DFT results

Calculations on copper(II) tantalate (CuTa₂O₆) in #60 with r²SCAN yield a magnetic moment of 0.00 μB/atom.
Calculations on Ag2In2Te3Se in C2 with r2SCAN+rVV10 yield a magnetic moment of 0.00 μB/atom.
Calculations on AgCdIn₂ in #123 with r²SCAN yield a magnetic moment of 0.00 μB/atom.
With r2SCAN+rVV10, we obtain for In₃SnO₆ in #148 a magnetic moment of 0.00 μB/atom.
With HSE, we obtain for bismuth tantalate (BiTaO₄) in #15 a magnetic moment of 0.00 μB/atom.
With r2SCAN+rVV10, we obtain for ScIrTe in #62 a magnetic moment of 0.00 μB/atom.
Calculations on NbWC₂ in #187 with r²SCAN (remark: the magnetic order is undecided) yield a magnetic moment of 0.10 μB/atom.
Calculations on TlCuO in #62 with r2SCANh yield a magnetic moment of 0.00 μB/atom.
Calculations on Ba3CaTe2S3 in P63/m with r2SCAN+rVV10 yield a magnetic moment of 0.00 μB/atom.
With r2SCAN+U, we obtain for Cu₂Ta₄O₁₁ in #5 a magnetic moment of 0.00 μB/atom.
Calculations on NaTaW₂Si₆N₁₂ in #193 with r²SCAN yield a magnetic moment of 0.00 μB/atom.
Calculations on Cs₄PrDy₂BiSeS₇ in #160 with r²SCAN (remark: 4f moments left out) yield a magnetic moment of 0.00 μB/atom.